bilayer of H-MoSeTe (Te-Mo-Se from the bottom) on H-MoSeTe (Se-Mo-Te from the bottom) with its upper layer shifted 7/12 of the cell's long diagonal from AbA AcA stacking, sites lettered from the bottom, anions in capitals, AbA BaB is at 1/3 by r2SCAN+rVV10 (remark: not checked against measurements) → energy measured from that of the AbA BaB registry 40.57 meV per unit cell, interlayer gap Δz between the interfacial atomic planes 3.854 Å
WO₃ with an amorphous structure, reaction W-O + NH3 → W-NH2 + H-O of one molecule with one W-O bond, single reaction site picked for a low TS: breaking bond 1.94 Å, first shell of attacked W 5 O, first shell of leaving O 2 W, angle at leaving atom 105° by rev-vdW-DF2 on r2SCAN+rVV10 geometries (remark: the same calculation in r2SCAN+rVV10 missed its lab check on reaction energies; a learned potential made the glass; other bonds change too; its cells are open ones, with large voids; the search is unsure in glasses with a metal; counted from a lower form of the glass) → energy of reaction from the separated gas molecule and glass, negative when energetically favored -0.63 eV